Fm-3m Al(111) on P-3m1 Ba5Ta4O15(0001); r2SCAN+rVV10 with HSE06 band edges (remark: this method failed a lab check: a barrier's change between two metals on one substrate); φ_Bn: 0.452 eV; φ_Bp: 3.90 eV
Ca2GeO4 (010)/ScAl3N4 (010) [wurtzite (11-20)] heterojunction; r2SCAN+rVV10 with HSE06 band edges; valence band offset (Ca2GeO4 relative to ScAl3N4): -1.49 eV; conduction band offset (Ca2GeO4 relative to ScAl3N4): -1.08 eV
AlAs (100)/LaOCl (001); r2SCAN+rVV10; work of interfacial separation: 0.685 J/m^2; shortest distance across the interface: 2.53 Å; dipole potential step across the interface: 1.12 eV
I4/mcm Zr2Si(001) on Fm-3m TiC(100); r2SCAN+rVV10; work of interfacial separation: 3.68 J/m^2; shortest distance across the interface: 1.81 Å; contact potential difference: -0.383 eV
KrF2 (101)/CsCl (110) heterojunction, lattice match 3; r2SCAN+rVV10 with HSE06 band edges; valence band offset (KrF2 relative to CsCl): -2.71 eV; conduction band offset (KrF2 relative to CsCl): -4.66 eV
TaNi2Te2 in bilayer form; r2SCAN+rVV10; interlayer normal stiffness: 49.2 GPa/nm; shear-mode force constant per unit area: 16.5 GPa/nm; spacing between the closest atomic planes of the two layers: 3.28 Å
Nb3B2 (100)/LaMg (100); r2SCAN+rVV10; work of interfacial separation: 2.77 J/m^2; shortest distance across the interface: 2.70 Å; contact potential difference: 1.49 eV
TiCoSb (100)/MgO (100) heterojunction; r2SCAN+rVV10 with HSE06 band edges; valence band offset (TiCoSb relative to MgO): 2.50 eV; conduction band offset (TiCoSb relative to MgO): -2.79 eV
single-layer PbI2/Cu (100) interface; r2SCAN+rVV10; unrelaxed work of separation W_sep: 0.482 J/m^2; sheet-to-surface distance: 2.72 Å; contact work function: 4.61 eV; vacuum level shift on adding the 2D layer: -0.672 eV
Im-3m Fe(111) on P-3m1 Co2AlSi2(0001); r2SCAN+rVV10; work of interfacial separation: 5.59 J/m^2; shortest distance across the interface: 2.37 Å; contact potential difference: -1.25 eV
Cmcm La3TaO7(001) on Fd-3m La2Hf2O7(110); r2SCAN+rVV10 with HSE06 band edges; valence band offset (La3TaO7 relative to La2Hf2O7): 0.488 eV; conduction band offset (La3TaO7 relative to La2Hf2O7): -0.488 eV
LuSi contact on Si (111); DFT (r2SCAN); interfacial energy: 0.972 J/m^2
YZn (100)/Cu2ZnSnSe4 (001); r2SCAN+rVV10 (remark: this method failed a lab check: work of separation); work of interfacial separation: 3.05 J/m^2
Sb2Te (0001)/AlGaN2 (100) [wurtzite (11-20)]; r2SCAN+rVV10; shortest distance across the interface: 2.37 Å; dipole potential step across the interface: -0.179 eV
InAlTe3 (Cc, No. 9); derived from HSE06 and from an estimate of the branch point (r2SCAN+rVV10); shifted branch point energy E_BP above the conduction band edge: -1.051 eV
Pnna BiNbO4(010) on R-3m MgB9N(0001); r2SCAN+rVV10 with HSE06 band edges; valence band offset (BiNbO4 relative to MgB9N): -2.34 eV; conduction band offset (BiNbO4 relative to MgB9N): -0.549 eV
Mo(110) on Ta-ended TaN(10−12) (tungsten carbide structure); r2SCAN+rVV10; work of separation (WoS): 4.57 J/m^2; W_ad (capped at 2γ_metal): 4.57 J/m^2; contact angle θ: 69.2 °; separation between the metal and substrate slabs: 2.08 Å
Er (0001)/hexagonal MoS2 (0001); r2SCAN+rVV10; shortest distance across the interface: 2.66 Å; dipole potential step across the interface: -1.56 eV
CaMg5Bi4 (P-3m1); hybrid DFT (HSE06); computed minimum direct energy gap: 0.63 eV
Pbcn CaNb2O6(100) on Cmc21 Ge2ON2(110), fit 2; r2SCAN+rVV10 with HSE06 band edges; valence band offset (CaNb2O6 relative to Ge2ON2): -0.350 eV; conduction band offset (CaNb2O6 relative to Ge2ON2): 0.477 eV
Ag2BaGeS4 (001)/NaF (100); r2SCAN+rVV10; work of interfacial separation: 0.219 J/m^2; shortest distance across the interface: 2.81 Å; dipole potential step across the interface: 0.329 eV
Fd-3m La2Zr2O7(110) on Fm-3m RbI(110); r2SCAN+rVV10 with HSE06 band edges; valence band offset (La2Zr2O7 relative to RbI): -0.377 eV; conduction band offset (La2Zr2O7 relative to RbI): 0.564 eV
P63/mmc Tl(10-11) on Pnma TiSi(001); r2SCAN+rVV10; work of interfacial separation: 1.46 J/m^2; shortest distance across the interface: 2.92 Å; contact potential difference: -0.305 eV
F-43m ZnTe(110) on Fd-3m La2Hf2O7(110); r2SCAN+rVV10 with HSE06 band edges; valence band offset (ZnTe relative to La2Hf2O7): 2.42 eV; conduction band offset (ZnTe relative to La2Hf2O7): -1.45 eV